Computed values

Formula; Symmetry; System; Method; Surface energy σ [J/m2]
SmMoO4F; No. 14; (0 1 0) surface, O-terminated, with O beneath; DFT (r2SCAN); 0.48
Co2Ni3Cu; No. 123; (1 0 1) surface, CoNi-terminated, with NiCu beneath; DFT (r2SCAN); 2.40
LaAg(SeO4)2; No. 2; (0 0 1) surface, O-terminated, with O and O beneath; DFT (r2SCAN); 0.36
Gd2Cu(SO4)2(TeO3)2; No. 2; (0 1 0) surface, O-terminated, with O and GdSO2Te beneath; DFT (r2SCAN); 0.36
Nd2Co(SO4)2(TeO3)2; No. 2; (0 0 1) surface, terminated by half a plane of Co, with O beneath; r2SCAN+U; 0.62
Nb2O3; No. 148; (10-11) surface, O-terminated, with O and 2 Nb beneath; DFT (r2SCAN); 0.93
SrZnF4; No. 88; (1 0 1) surface, F-terminated, with Zn beneath; DFT (r2SCAN); 0.61
Pb2HgCrO6; No. 2; (0 0 1) surface, O-terminated, with PbO beneath; r2SCAN+rVV10; 0.37